First-principles data

| compound | case | method | remark | quadrupole coupling eQVzz/h of ⁵⁹Co [MHz] |
|---|---|---|---|---|
| 4H-silicon carbide | substitutional Co impurity at the Si site (Co_Si), 4H polytype, charge -1, spin 2, on the hexagonal site of Si, about Cs symmetry, nucleus: Co with 4 C at 1.98 to 2.00 Å, part of the defect and with the most spin | DD-PBE0 on HSE06 geometries | not checked against measurements; the ground state is unsure; rough, as it's sensitive to the k-mesh | 181 |